Crystal, Space group, System, Theory, Remark, Result
RuF5 adsorbate on Al-terminated RuAl(100) bearing 11.2 F atoms nm⁻², -, supercell area of 1.07 nm², r²SCAN+rVV10//rev-vdW-DF2, "the same calculation in rev-vdW-DF2 missed its lab check on clean surfaces; the surface itself rearranges; the layer rearranges into a higher form than its reference, and a lower one may exist", adsorption energy (negative if bound) -5.92 eV
"indium gallium oxide (amorphous, 3 In per 1 Ga)", -, "O atom (neighbours In at 2.05 Å (which has 4 O), In at 2.12 Å (6 O), In at 2.15 Å (6 O); 2.65 Å from the defect) at interstitial H (charge -1; as H on metal; nearest metals In at 2.0 Å, In at 2.1 Å, In at 2.1 Å, In at 2.4 Å and In at 4.0 Å)", DFT (r2SCAN), "not checked against measurements; a learned potential made the glass; usually not the lowest form at this charge; without the cell's charged background, about 0.2 eV higher per unit of positive charge; with the core hole its sign may differ", initial-state O 1s binding-energy shift (relative to its element's mean in the defect-free film) 0.04 eV; initial-state O 1s binding-energy shift (relative to the same atom without the defect) -0.32 eV
monoclinic ZrO2, P21/c, "Co on Zr's site, charge -1, spin 2, about C1 symmetry, nucleus: O with 1 Co at 1.89 Å and 2 Zr at 2.06 to 2.16 Å, 1.89 Å from the atom with the most spin", PBEsol on HSE06 geometries, -, isotropic ¹⁷O hyperfine coupling a -16.9 MHz; axial ¹⁷O hyperfine coupling b (A∥ = a + 2b) -3.31 MHz; quadrupole coupling eQVzz/h of ¹⁷O -1.86 MHz; net spin on the atom (in its Voronoi cell) 0.246 electrons
rhombohedral LaAlO3, R-3c, "Mg replacing Al, μ_tot(q = +1) = 2 μB, μ_tot(q = 0) = 1 μB", DD-r²SCAN, -, transition level above valence band (+1/0) 0.64 eV; transition level below conduction band (+1/0) 5.61 eV
TiN, Fm-3m, "ordered alloy with W on 1 of 8 Ti sites, neutral Ti7WN8 cell of symmetry Fm-3m, in tension along [100], other stresses relaxed", DFT-PBEsol, -, true tensile stress (at 13.6% tensile strain) 35.2 GPa; true tensile stress (at 15% tensile strain) 35.1 GPa; true tensile stress (at 17.5% tensile strain) 34.0 GPa
"CoSi2(111) without adsorbates, its outer trilayer consisting of one Co plane between two Si planes", -, "C atom (bonded to 3 H and N; one of 6 alike) of intact adsorbed ZrCp(NMe2)3, adsorbed at a surface density of 0.91 × 10¹⁴ per cm²", r²SCAN ΔSCF on r²SCAN+rVV10 geometries, "not checked against measurements; partly dissociated, with a bond stretched by over 18%", "core-level C 1s binding-energy shift (relative to C bonded to 3 H and N in gaseous ZrCp(NMe2)3, after adding the adsorbate-free surface's work function) -0.15 eV"
adsorbate-free β-phase Ga2O3(010), -, "ordered monolayer of the phosphonic acid C12H27O3P (R-PO(OH)2 → RPO3H* + H*, R = dodecyl, H* on a surface anion), coverage 1.46 molecules nm⁻², 1 per surface cell", rev-vdW-DF2, "this kind of calculation missed its lab check; such tilts were far too large; protons moved, so the layer isn't quite the equation's product", tilt of the tails from the surface normal 78 degrees
zincblende SiGe, F-43m, "Se replacing Si, an ordered alloy, charge +1, spin 1/2, about Td symmetry, nucleus: Si with 4 Ge at 2.38 to 2.40 Å, 2.38 Å from the atom with the most spin, mean of 12 alike", r²SCAN on HSE06 geometries, the isotropic part lacks core polarization, isotropic ²⁹Si hyperfine coupling a 5.44 MHz; axial ²⁹Si hyperfine coupling b (A∥ = a + 2b) 0.20 MHz